{"formula": "(213)-oriented AgEuF4 surface", "sg": "I41/amd", "xc": "r²SCAN", "surface energy [J/m2]": 0.52}
{"formula": "(0001)-oriented Ru5Si4Zn surface", "sg": "R-3m", "xc": "r²SCAN", "surface energy [J/m2]": 2.17}
{"formula": "Pb3SiTe4", "sg": "Pm-3m", "case": "(110) surface", "xc": "r2SCAN+rVV10", "remark": "perhaps lowered by a distortion", "surface energy [J/m2]": 0.33}
{"formula": "(10-12)-oriented Ga4Ti5 surface", "sg": "P63/mcm", "xc": "r²SCAN", "surface energy [J/m2]": 1.78}
{"formula": "(110)-oriented C4MgSc3 surface", "sg": "Immm", "xc": "r²SCAN", "surface energy [J/m2]": 1.52}
{"formula": "(101)-oriented chalcopyrite AlCuTe2 surface", "xc": "r²SCAN", "surface energy [J/m2]": 0.43}
{"formula": "RbSbO2", "sg": "C2/c", "case": "(13-1) surface", "xc": "r²SCAN", "surface energy [J/m2]": 0.26}
{"formula": "(212)-oriented GaNiSn surface", "sg": "Pnma", "case": "treated as non-magnetic", "xc": "r²SCAN", "surface energy [J/m2]": 0.82}
{"formula": "(11-20)-oriented AgCdNaS2 surface", "sg": "P3m1", "xc": "r2SCAN+rVV10", "surface energy [J/m2]": 0.52}
{"formula": "(210)-oriented half-Heusler BiPrPt surface", "xc": "r²SCAN", "surface energy [J/m2]": 1.07}
{"formula": "CF4", "sg": "C2/c", "case": "(11-1) surface", "xc": "r2SCAN+rVV10", "surface energy [J/m2]": 0.10}
{"formula": "(221)-oriented Cs2S3 surface", "sg": "Cmc21", "xc": "r²SCAN", "surface energy [J/m2]": 0.17}
{"formula": "(110)-oriented Mg3N2 surface", "sg": "Pn-3m", "xc": "r²SCAN", "surface energy [J/m2]": 0.27}
{"formula": "(211)-oriented Cu8Ga surface", "sg": "I4/mmm", "xc": "r²SCAN", "surface energy [J/m2]": 1.65}
{"formula": "(11-20)-oriented Ge2MnRh4 surface", "sg": "R-3m", "xc": "r²SCAN", "surface energy [J/m2]": 1.73}
{"formula": "(118)-oriented InSnZr surface", "sg": "I41/amd", "xc": "r²SCAN", "surface energy [J/m2]": 0.79}
{"formula": "(001)-oriented Ag3Sb2Sr surface", "sg": "C2/m", "xc": "r²SCAN", "surface energy [J/m2]": 0.49}
{"formula": "(100)-oriented Cd3Hg2S4Se surface", "sg": "Imm2", "xc": "r²SCAN", "surface energy [J/m2]": 0.35}
{"formula": "(11-21)-oriented GaNiZr surface", "sg": "P-62m", "case": "treated as non-magnetic", "xc": "r²SCAN", "surface energy [J/m2]": 1.88}
{"formula": "hexagonal Mg2Ni", "sg": "P6222", "case": "(10-13) surface, no spin", "xc": "r²SCAN", "surface energy [J/m2]": 1.25}
{"formula": "BaThN2", "sg": "P63/mmc", "case": "(10-10) surface", "xc": "r²SCAN", "surface energy [J/m2]": 0.73}
{"formula": "LiMgSbO4", "sg": "P4122", "case": "(101) surface", "xc": "r2SCAN+rVV10", "remark": "perhaps lowered by a distortion", "surface energy [J/m2]": 1.60}
{"formula": "(210)-oriented AuGa surface", "sg": "Pnma", "xc": "r²SCAN", "surface energy [J/m2]": 0.85}
{"formula": "(100)-oriented BPSi2 surface", "sg": "I-42d", "xc": "r²SCAN", "surface energy [J/m2]": 1.73}
{"formula": "(11-23)-oriented Co2Fe15Nd2 surface", "sg": "R-3m", "xc": "r²SCAN", "surface energy [J/m2]": 1.90}
{"formula": "(0001)-oriented C2Y3 surface", "sg": "P-3m1", "xc": "r²SCAN", "surface energy [J/m2]": 0.56}
{"formula": "(100)-oriented BeO4Se surface", "sg": "I-4", "xc": "r²SCAN", "surface energy [J/m2]": 0.51}
{"formula": "(01-11)-oriented C2In2NbTi3 surface", "sg": "P3m1", "xc": "r²SCAN", "surface energy [J/m2]": 2.03}
{"formula": "C22F14", "sg": "C2/m", "case": "(111) surface", "xc": "r2SCAN+rVV10", "surface energy [J/m2]": 0.11}
{"formula": "(31-2)-oriented TiV5 surface", "sg": "C2/m", "xc": "r²SCAN", "surface energy [J/m2]": 2.46}
{"formula": "(01-12)-oriented MoO6V3 surface", "sg": "R3", "xc": "r²SCAN", "surface energy [J/m2]": 1.41}
{"formula": "(10-10)-oriented BiO3Sc surface", "sg": "R3c", "xc": "r²SCAN", "surface energy [J/m2]": 1.02}